Simulation summary

| Compound | Symmetry | Method | Minimum La–Pt interatomic distance [Å] | Minimum La–Ga interatomic distance [Å] |
|---|---|---|---|---|
| La5PtGa2 | Pbam | r2SCAN | 2.91 | 3.24 |